Calculated properties

HSE gives V_Ge near the fully strained Si0.5Ge0.5/Si(001) heterointerface (2.1 Å into the Si0.5Ge0.5 from interface 1, at a site bonded to 4 Si) (remark: one site in one model; shallow levels aren't counted; a nearby site is lower; a lower state of another sort isn't counted) a stable charge state at the VBM of Si0.5Ge0.5 of 0.00 e and a stable charge state at the CBM of Si0.5Ge0.5 of -2 e.